First-principles data

triclinic C$_7$H$_{14}$N$_2$O$_4$ (P$\bar{1}$, triclinic)
functional: r²SCAN+rVV10
E above hull: 138 meV/atom
crystal binding energy relative to isolated atoms: 4.44 eV/atom
crystallographic density D$_x$: 1.42 g/cc

monoclinic Cs$_3$K$_2$O$_6$U (C2/m, monoclinic)
functional: HSE06 hybrid DFT
max abs(m) in O atomic spheres: 0.16 Bohr magnetons

orthorhombic As$_2$ClIPb$_4$S$_6$ (Pmn2$_1$, orthorhombic)
functional: HSE06 hybrid DFT
computed E$_g$^dir: 2.56 eV
computed E$_{gap}$ with SO coupling: 2.05 eV
computed spin-orbit-corrected direct band-gap energy: 2.22 eV

orthorhombic Cs$_2$O$_2$RbRh (Pnnm, orthorhombic)
functional: r²SCAN+rVV10
average electron effective mass: 20.00 m0

orthorhombic C$_2$Ru$_2$Sr (Fddd, orthorhombic)
functional: r2SCAN meta-GGA
C$_{11}$: 256 GPa
C$_{12}$: 165 GPa
C$_{13}$: 166 GPa
C$_{22}$: 318 GPa
C$_{23}$: 113 GPa
C$_{33}$: 286 GPa

kappa-Hf$_9$Mo$_4$P
functional: r2SCAN meta-GGA
principal EFG component V$_{zz}$ at the P site: -2.99 ×10²¹ V/m²
EFG asymmetry (P): 0.00

orthorhombic BiLa$_{12}$Si$_5$ (Immm, orthorhombic)
functional: r2SCAN meta-GGA
G: 21.1 GPa
Young modulus: 54.9 GPa
Poisson's ratio ν: 0.30
crystallographic density D$_x$: 6.06 g/cc
K: 45.6 GPa
universal anisotropy index A^U: 0.05

monoclinic CNb$_3$Se$_3$ (P2$_1$/m, monoclinic)
functional: r2SCAN meta-GGA
mean imaginary part of the interband dielectric function from 800 to 2500 nm: 23